Within LDA, ClFe2P (#99) (remark: doubtful) is found to have a formation energy of -0.25 eV per atom.